Q: What does TASK on r2SCAN geometries give for Cu-doped CdTe (F-43m, 4.5×10²⁰ cm⁻³, 3.12% of Cd sites substituted) (ordered neutral dopants, r2SCAN+rVV10 lattice parameters of the pristine host, spin-orbit coupling neglected) (remark: not checked against measurements)?
A: The mean energy of the majority-spin Cu d level in the valence band relative to the VBM is -0.35 eV, the bottom of the majority-spin Cu d level in the valence band (above the valence band edge) is -0.58 eV, the top of the majority-spin Cu d level in the valence band above the valence band edge is -0.30 eV, the Cu d level filling (majority spin, valence band) is 100 % and the share on Cu of the majority-spin Cu d level in the valence band is 29 %.